{"formula": "InGaO3", "sg": "Cm", "case": "Si replacing In (Si_{In}) (6-fold site), 1 of 6 replaced", "xc": "PET-OMat-S (machine-learned potential)", "ΔE_sub [eV]": -1.9}